* non-crystalline Al₂O₃ with 7.2 surface OH groups per square nanometer, reaction OH* + phenol → OPh* + H2O, 1.11 nm² surface unit cell, gas-phase pressure of 10 Pa: transition-state theory on rev-vdW-DF2//r2SCAN+rVV10 (remark: this method missed its lab check on sticking probabilities; one patch of a glass that a learned potential made; the slab has a lower form) log10 of the reverse rate constant in s⁻¹ (250 °C) 11.5, log10 of the reaction probability per collision (250 °C) -2.1
* Mo (110), bare, reaction Hf(NMe2)4 → C8H23HfN4* + H* (by C-H scission; Hf(NMe2)4 = tetrakis(dimethylamido)hafnium) at a full inhibitor layer of butanal (bound by butanal → C4H7O* + ½ H2; 5.9 per nm²), less one molecule per cell,, 1.54 nm² surface unit cell, gas-phase pressure of 10 Pa: transition-state theory on optB88-vdW//r2SCAN+rVV10 (remark: not checked against measurements; a product has no bond to the surface, and might desorb; with estimated vibrations) log10 of the reverse rate constant in s⁻¹ (250 °C) 1.7
* Ru (0001), bare, reaction Ru(dmbd)(CO)3 → Ru(dmbd)(CO)2* + CO* (Ru(dmbd)(CO)3 = tricarbonyl(2,3-dimethylbutadiene)ruthenium) at a full inhibitor layer of trimethoxy(propyl)silane (bound by Si(nPr)(OMe)3 → SiC6H15O3* + ½ H2; 1.9 per nm²), less one molecule per cell,, 1.57 nm² surface unit cell, gas-phase pressure of 10 Pa: transition-state theory on optB88-vdW//r2SCAN+rVV10 (remark: not checked against measurements; from a constrained structure, not a true saddle; with estimated vibrations) log10 of the reverse rate constant in s⁻¹ (250 °C) 11.2, log10 of the reaction probability per collision (250 °C) 0.0
* amorphous HfO2 with 6.7 OH per nm², reaction [C5H7O2]* + HfCp2Me2 → Me* + [C5H7O2]Hf(C5H5)2Me* (HfCp2Me2 = bis(cyclopentadienyl)dimethylhafnium) at a full inhibitor layer of acetylacetone (enol) (bound by Hacac + OH* → C5H7O2* + H2O; 3.3 per nm²), 1.19 nm² cell, gas at 10 Pa: transition-state theory on HSE06-D3(BJ)//r2SCAN+rVV10 (remark: not checked against measurements; a higher saddle may lie on the way; a product has no bond to the surface, and might desorb; an unconfirmed saddle; one patch of a glass that a learned potential made; with estimated vibrations) log10 of the reverse rate constant in s⁻¹ (250 °C) 0.2
* bare tetragonal W2N(001), of the β-Mo2N type, reaction RuO4 → RuO3* + O*, 1.46 nm² surface unit cell, gas-phase pressure of 10 Pa: transition-state theory on r2SCAN+rVV10 (remark: this method missed its lab check on sticking probabilities; a higher saddle may lie on the way; a structure isn't fully relaxed; other bonds change too; the product is barely a minimum; the saddle may be that of another motion; the slab has a lower form) log10 of the reverse rate constant in s⁻¹ (250 °C) 12.4
* W (110), bare, reaction Hf(NMe2)4 → C8H23HfN4* + H* (by C-H scission; Hf(NMe2)4 = tetrakis(dimethylamido)hafnium) at a full inhibitor layer of hexamethyldisilazane (bound by SiMe3(NHSiMe3) → Si2C6H18N* + ½ H2; 2.0 per nm²), less one molecule per cell,, 1.48 nm² surface unit cell, gas-phase pressure of 10 Pa: transition-state theory on optB88-vdW//r2SCAN+rVV10 (remark: not checked against measurements; other bonds change too; with estimated vibrations) log10 of the reverse rate constant in s⁻¹ (250 °C) 1.9, log10 of the reaction probability per collision (250 °C) -1.2
* TiN (100), bare, reaction HfCl4 → HfCl3* + Cl* at a full inhibitor layer of acetylacetone (enol) (bound by Hacac → C5H7O2* + ½ H2; 3.4 per nm²), less one molecule per cell,, 1.78 nm² surface unit cell, gas-phase pressure of 10 Pa: transition-state theory on rev-vdW-DF2//r2SCAN+rVV10 (remark: not checked against measurements; from a constrained structure, not a true saddle; the rate leaves out the wait in a deeper state, so may be far too fast; the top may be a constrained point on the way into the layer; with estimated vibrations) log10 of the reverse rate constant in s⁻¹ (250 °C) -3.2, log10 of the reaction probability per collision (250 °C) 0.0
* hydroxylated monoclinic ZrO2(-111), with 4.5 bridging OH per nm², reaction [C4H10O3P]H* + Hf(NMe2)4 → [C4H10O3P]Hf(NMe2)3* + HNMe2 (Hf(NMe2)4 = tetrakis(dimethylamido)hafnium) at a full inhibitor layer of butylphosphonic acid (bound by BuPO3H2 + OH* → PC4H10O3* + H2O; 4.5 per nm²), 1.33 nm² cell, gas at 10 Pa: transition-state theory on HSE06-D3(BJ)//r2SCAN+rVV10 (remark: not checked against measurements; a product has no bond to the surface, and might desorb; an unconfirmed saddle; other bonds change too; the reference layer relaxed to a lower form; with estimated vibrations) log10 of the reverse rate constant in s⁻¹ (250 °C) 1.2
* AlN(0001), with NH2 on three in four of the top Al atoms and NH3 on the rest, reaction N-H* + SiMe2(NMe2)2 → N-SiMe2(NMe2)* + HNMe2 (SiMe2(NMe2)2 = bis(dimethylamino)dimethylsilane), 1.00 nm² cell, gas at 10 Pa: transition-state theory on optB88-vdW//r2SCAN+rVV10 (remark: r2SCAN+rVV10 missed its lab check on sticking probabilities; includes a surface proton's move; the polar slab has an unscreened field) log10 of the reverse rate constant in s⁻¹ (250 °C) -5.7
* methylated a-SiO₂ (SiOCH model) with 2.8 Si-CH₃ and 1.4 OH per nm², reaction O-H* + IMe → O* and (IMe·H)* (IMe = 1,3-dimethylimidazol-2-ylidene), 1.45 nm² surface unit cell, gas-phase pressure of 10 Pa: transition-state theory on r2SCAN+rVV10 (remark: this method missed its lab check on sticking probabilities; one patch of a glass that a learned potential made; the slab may have a lower form) log10 of the reverse rate constant in s⁻¹ (250 °C) 12.9, log10 of the forward rate per site in s⁻¹, ignoring the reverse reaction (250 °C) 4.4
* Cu (111), bare, reaction Hf(NMe2)4 → C8H23HfN4* + H* (by C-H scission; Hf(NMe2)4 = tetrakis(dimethylamido)hafnium) at a full inhibitor layer of acetic acid (bound by AcOH → C2H3O2* + ½ H2; 6.7 per nm²), less one molecule per cell,, 1.48 nm² surface unit cell, gas-phase pressure of 10 Pa: transition-state theory on optB88-vdW//r2SCAN+rVV10 (remark: not checked against measurements; a product has no bond to the surface, and might desorb; with estimated vibrations) log10 of the reverse rate constant in s⁻¹ (250 °C) 11.0
* non-crystalline Si₃N₄ with 4.3 surface NH₂ and 4.3 surface NH per square nanometer, reaction N-H* + SiH3Cl → N-SiH3* + HCl, 1.16 nm² surface unit cell, gas-phase pressure of 10 Pa: transition-state theory on HSE06-D3(BJ)//r2SCAN+rVV10 (remark: r2SCAN+rVV10 missed its lab check on sticking probabilities; its edge-sharing tetrahedra may be unusually reactive; one patch of a glass that a learned potential made; the adsorbed by-product has given its proton to another atom; the slab has a lower form) log10 of the reverse rate constant in s⁻¹ (250 °C) 5.6
* amorphous WO3 with 4.1 OH per nm² (a model of tungsten's native oxide), reaction [C4H9S]* + MoCl5 → Cl* + [C4H9S]MoCl4 at a full inhibitor layer of butanethiol (bound by BuSH + OH* → C4H9S* + H2O; 4.1 per nm²), 1.46 nm² cell, gas at 10 Pa: transition-state theory on rev-vdW-DF2//r2SCAN+rVV10 (remark: not checked against measurements; a lower path may exist; a structure isn't fully relaxed; an unconfirmed saddle; one patch of a glass that a learned potential made; other bonds change too; with estimated vibrations) log10 of the reverse rate constant in s⁻¹ (400 °C) 8.2
* clean CoSi₂(111) terminated by a Si-Co-Si trilayer, reaction MoO2Cl2 → MoO2Cl* + Cl*, 1.10 nm² surface unit cell, gas-phase pressure of 10 Pa: transition-state theory on optB88-vdW//r2SCAN+rVV10 (remark: r2SCAN+rVV10 missed its lab check on sticking probabilities; a higher saddle may lie on the way; other bonds change too) log10 of the reverse rate constant in s⁻¹ (250 °C) 12.4
* amorphous TiO2 with 4.1 OH per nm², carrying the product of O-H* + MoF6 → O-MoF5* + HF (with that O pulled off the surface in the product's settled form), reaction MoOF5* + H2 → MoHOF4* + HF, 1.46 nm² surface unit cell, gas-phase pressure of 10 Pa: transition-state theory on rev-vdW-DF2//r2SCAN+rVV10 (remark: not checked against measurements; one patch of a glass that a learned potential made; the precursor's own reaction is doubtful; the reference surface relaxed to a lower form; the surface rearranged as it relaxed) log10 of the reverse rate constant in s⁻¹ (250 °C) 9.4, Arrhenius activation energy of desorption of the gaseous product (250 °C) 0.36 eV, log10 of the rate constant of desorption of the gaseous product in s⁻¹ (250 °C) 12.5, log10 of the reaction probability per collision (250 °C) -17.4
* a-MoO₃ surface (4.1 OH nm⁻²) representing the native oxide of molybdenum, reaction MoF6 → MoF5* + F* (with one of the surface's OH pulled off it and onto the Mo, so that the unit has no bond to the surface), 1.46 nm² surface unit cell, gas-phase pressure of 10 Pa: transition-state theory on optB88-vdW//r2SCAN+rVV10 (remark: r2SCAN+rVV10 missed its lab check on sticking probabilities; a product has no bond to the surface, and might desorb; from a constrained structure, not a true saddle; one patch of a glass that a learned potential made; with estimated vibrations) log10 of the reverse rate constant in s⁻¹ (250 °C) 6.0